Within transition-state theory with Eckart tunneling on r2SCAN-D4//ωB97X-D3(BJ), the gas-phase ligand exchange Mo(CH2CHCH2)Cp(CO)2 + Si2H6 → MoHCp(CO)2 + CH2CHCH2SiH2SiH3 (remark: not checked against measurements) is found to have a log₁₀ of the rate coefficient in cm³ molecule⁻¹ s⁻¹ at 100 °C in the high-pressure limit of -37.3, a log₁₀ of the rate coefficient in cm³ molecule⁻¹ s⁻¹ at 200 °C in the high-pressure limit of -32.6, a log₁₀ of the rate coefficient in cm³ molecule⁻¹ s⁻¹ at 300 °C in the high-pressure limit of -29.5 and a log₁₀ of the rate coefficient in cm³ molecule⁻¹ s⁻¹ at 400 °C in the high-pressure limit of -27.3.
Within r2SCAN meta-GGA, an O atom (bonded to 2 In and 1 Zn at 1.93 to 2.16 Å) in amorphous In-Ga-Zn oxide (In:Ga:Zn = 1:1:4) (defect-free, quenched sample 1) (remark: such values missed their lab check; a learned potential made the glass) is found to have a C_Q(¹⁷O) of 2.97 MHz and an asymmetry parameter of the nuclear quadrupole interaction of 0.65.
Within HSE06 hybrid DFT, F on O's site in amorphous Ga-Zn oxide (Ga:Zn = 1:5) (at an O site originally bonded to Ga at 1.82 Å, Zn at 1.94 Å, Zn at 2.07 Å, Zn at 2.11 Å) (remark: a learned potential made the glass; not checked against measurements; one site in one model) is found to have a ΔE for filling V_O with ½F$_2$ (q = 0 → +1, E$_F$ = E$_{CBM}$, negative if favorable) of -3.80 eV and a ΔE for filling V_O with ½F$_2$ (q = +2 → +1, E$_F$ = E$_{CBM}$, negative if favorable) of -4.68 eV.
Within r2SCAN on HSE06 geometries, C on O's site next to a vacancy of O in HfZrO4 (Pc) (polar orthorhombic phase, Hf and Zr in alternate (001) planes, charge +1, spin 1/2, on the O site with 2 Hf and 2 Zr at a mean 2.19 Å and the O site with 2 Hf and 2 Zr at a mean 2.19 Å, about C1 symmetry, nucleus: O with 2 Hf at 2.03 to 2.21 Å and 1 Zr at 2.11 Å, 2.53 Å from the atom with the most spin) (remark: this charge is never the stable one) is found to have an electric quadrupole interaction constant eQV_zz/h of O-17 of 1.76 MHz and a N↑ − N↓ in the atom's Voronoi cell of 0.077 electrons.
Within HSE06 hybrid DFT, D019 Rh$_3$Mo (remark: not checked against measurements; this method has a lower state, which isn't used) is found to have a ballistic conductance per unit area across the (0001) plane of 0.843 ×10¹⁵ S/m², a ballistic conductance per unit area across the (10$\bar{1}$0) plane of 0.696 ×10¹⁵ S/m², a ballistic conductance per unit area across the (11$\bar{2}$0) plane of 0.702 ×10¹⁵ S/m², a ballistic conductance per unit area across the (10$\bar{1}$1) plane of 0.849 ×10¹⁵ S/m² and a ⟨G/A⟩ in the ballistic limit, averaged over all plane normals of 0.793 ×10¹⁵ S/m².
the gas-phase dissociation BEt2Cl → BEt2 + Cl was studied in r2SCAN-D4//ωB97X-D3(BJ) (remark: not checked against measurements), where its bond cleavage energy at 0 K equals 5.24 eV.
Within HISS, oxygen vacancy in 3:1:1 amorphous In-Ga-Zn oxide (In:Ga:Zn cation ratio) (E$_F$ at the CBM, referenced to ½O$_2$) (remark: a learned potential made the glass; not checked against measurements) is found to have a σ(E$_f$) over sites, q = +2 of 0.75 eV.
Within scalar-relativistic PBE0, an isolated pair of neutral Br and Pd atoms (lowest electronic state found, classical scattering by the repulsive part of the potential, by centre-of-mass energy) (remark: not checked against measurements) is found to have a σ$_m$ at 100 eV of 4.52 Å², a σ$_m$ at 300 eV of 2.95 Å², a σ$_m$ at 1000 eV of 1.65 Å² and a σ$_m$ at 3000 eV of 0.862 Å².